Calculations on Ti diffusion along the coincidence interface of Ru(0001) with Si-terminated 3C-SiC(111) (domain-matched at 4:3 surface unit cells, 30° twist, SiC carrying strains of 1.4% and 1.4%) with RPBE (remark: the same calculation in r2SCAN missed its lab check; an idealized interface) yield a migration barrier of the Ti_Ru–V_Ru complex in the [2-1-10] direction of 2.38 eV, a migration barrier of the Ti_Ru–V_Ru complex in the [01-10] direction of 2.38 eV, a diffusion barrier of the Ti interstitial or interstitialcy along [2-1-10] of 1.66 eV and a diffusion barrier of the Ti interstitial or interstitialcy along [01-10] of 1.66 eV.
Calculations on the reaction Co(EtCp)2* → Co(cyclo[C(CHCH3)CHCHCHCH])(EtCp)* + H* on Si-terminated CoSi2(111) precovered with 8.1 H per nm² (slab area 1.49 × 10⁻¹⁴ cm² per cell) with RPBE//rev-vdW-DF2 (remark: the layer has a lower arrangement that the search missed) yield a barrier height from the adsorbed reactant to the transition state of 1.34 eV.
With DD-PBE0 on HSE06 geometries, we obtain for Y on Hf's site next to a vacancy of O in HfO2 in Pca21 (charge +2, spin 1/2, on the O site with 3 Hf at a mean 2.10 Å, about C1 symmetry, nucleus: Hf with 7 O at 2.01 to 2.25 Å, 3.09 Å from the atom with the most spin) (remark: the electron may be partly the host's own) a N↑ − N↓ in the atom's Voronoi cell of -0.006 electrons.
Calculations on a Cl atom (in Cl3Ti; bonded to Ti; accepting an H bond from O) of the adsorbed product of the step O-H* + TiCl4 → O-TiCl3* + HCl on hydroxylated β-Ga₂O₃(010) (5.8 terminal OH/nm², 5.8 bridging OH/nm²) (adsorption density 0.73 nm⁻²) with r2SCAN ΔSCF on r2SCAN+rVV10 geometries (remark: its lab check passed, but had no case like this; the product may have lower forms) yield a Cl 2p3/2 core-level binding energy (CLBE, from the surface's pre-adsorption vacuum level, aligned to one measured peak) of 204.00 eV.
Calculations on an Zr atom inserted into amorphous Si₃N₄ (electron chemical potential at midgap) with HSE06 on r2SCAN geometries (remark: not checked against measurements; a learned potential made the glass; no lower charge was tried; the guest binds to a flaw of the glass in some cells) yield a charge state with the lowest formation energy of 0.00 e.
With GGA-PBEsol, we obtain for a freestanding (111) thin film (t = 3 nm) of Co in Fm-3m, #225 (at 300 K, for charge transport in the [10-1] direction in a slab of 15 atomic planes) (remark: not checked against measurements) a ballistic conductance divided by width (G_b/W) of 50.5 G₀/nm, a G_ballistic/A of 1.31 ×10¹⁵ S/m², a per-area ballistic conductance ratio (G/A)/(G/A)_bulk of 0.785, a fraction of bulk conductivity at the same constant scattering time of 0.780 and a majority-spin fraction of the ballistic conductance of 39 %.
Calculations on H₂ on the (100) surface of rhodium with detailed balance with unit sticking on rev-vdW-DF2 (remark: this method missed its lab check on binding energies; some starts fell apart, so it may be short-lived) yield a base-10 logarithm of the desorption rate constant in s⁻¹ at 200 °C of 11.3, a base-10 logarithm of the desorption rate constant in s⁻¹ at 300 °C of 11.2 and a base-10 logarithm of the desorption rate constant in s⁻¹ at 400 °C of 11.2.
Calculations on the reaction O-H* + Ti(NMe2)4 → O-Ti(NMe2)3* + HNMe2 (first ligand exchange) on hydroxylated rutile SnO2(110), with 4.7 terminal OH and 4.7 bridging OH per nm² (1.29 nm² cell) with RPBE//r2SCAN+rVV10 (remark: not checked against measurements; sensitive to the slab's thickness) yield a ΔE_rxn from the separated reactants to the separated products of -0.05 eV, an E_rxn with the gaseous product still adsorbed, relative to the separated reactants of 0.53 eV and a desorption energy E_des (gaseous product) of -0.59 eV.
Calculations on a Ga vacancy near the interface of pseudomorphic Al0.5Ga0.5N on GaN(0001) (1.0 Å into the GaN from interface 1, the Ga face, (0001), of GaN against Al0.5Ga0.5N, at a site bonded to 4 N) with HSE (remark: one site in one model; this method missed its lab check) yield an isotropic N-14 hyperfine coupling constant of the atom with the largest spin density, charge state -1 of 18.8 MHz.
Calculations on an O atom (bonded to 1 In and 2 Ga; 3.82 Å from the defect) at interstitial H (charge +1; as a hydroxyl; nearest metals Ga at 2.5 Å, In at 2.6 Å, Ga at 2.6 Å, In at 2.6 Å and Ga at 2.7 Å) in amorphous In-Ga mixed oxide with a molar In-to-Ga ratio of 1:5 with LAK on r2SCAN geometries (remark: such values missed their lab check; a learned potential made the glass) yield a C_Q(¹⁷O) of 5.55 MHz.
Calculations on the reaction PCl3(g) → PCl2* + Cl* (dissociative adsorption; PCl2 goes to the Si adatom and Cl to the Si rest atom) at an adatom and the nearest rest atom (bare Si and bare Si) on adatom-reconstructed clean Si(111)-2×2 (slab model with a 1.54 nm² lateral cell) with RPBE//r2SCAN+rVV10 (remark: r2SCAN+rVV10 missed its lab check on barriers) yield an activation barrier relative to the adsorbed state of 0.10 eV, an apparent barrier referenced to separated reactants of 0.28 eV, an activation energy of the reverse reaction of 2.22 eV and a ΔE‡_overall, largest rise from any state to a subsequent one of 0.28 eV.
Calculations on the reaction CH2CHCHCH* → CHCHCHCH* + H* on Hf/N-terminated HfN(100) with RPBE//rev-vdW-DF2 yield a barrier height from the adsorbed reactant to the transition state of 1.13 eV.
With RPBE//rev-vdW-DF2, we obtain for dissociation of adsorbed Si₂H₆ into 2 adsorbed SiH₃ on the Si-terminated NiSi₂(111) surface precovered with 15.6 Ni per nm² (slab area 1.15 × 10⁻¹⁴ cm² per cell) (remark: the surface itself rearranges; it binds differently on the clean surface) a ΔE_a,app (covered − clean), with gas-phase reference states of -2.35 eV.
Calculations on Pt on Si's site in 3C-SiC in F-43m (3C polytype, charge +1, spin 1/2, about C1 symmetry, nucleus: Si with 4 C at 1.88 Å, 3.15 Å from the atom with the most spin) with r2SCAN on HSE06 geometries (remark: the isotropic part lacks core polarization) yield an isotropic ²⁹Si hyperfine parameter A_iso of -13.2 MHz and an axial component b of the ²⁹Si hyperfine tensor (A∥ = a + 2b) of -1.46 MHz.
Calculations on the band of the rock of CH3 bonded to N (the highest in wavenumber of 3 such; one mode per cell) at the reacting site after the step SiMe3(NMe2) → SiMe3* + NMe2* on Ru(0001) with 0.25 ML of O in hcp hollows, (2×2) (computational cell 1.0 nm² in area) with r2SCAN+rVV10 (remark: the product may have lower forms) yield a contribution of the assigned motion to the band of 76 %.
Calculations on N on O's site next to interstitial H in Si2N2O in Cmc21 (in its lowest form at each charge) with HSE (remark: not checked against measurements) yield a lowest principal value of the force dipole tensor at defect charge q = 0 (positive when it dilates the crystal) of -1.4 eV, a P_2 (q = 0), elastic dipole tensor eigenvalue with P_1 ≤ P_2 ≤ P_3 (positive for expansion) of 0.6 eV and a largest eigenvalue of the defect force-dipole tensor at charge 0 (positive when the defect expands the lattice) of 3.8 eV.